DFT results

r²SCAN run on CsGdSiS4 in P212121, #19, (001) surface finished: VBM depth below vacuum = 4.00 eV
r2SCAN+rVV10 run on NdCu4Ag in F-43m, #216, (211) surface finished: γ_surf = 1.69 J/m^2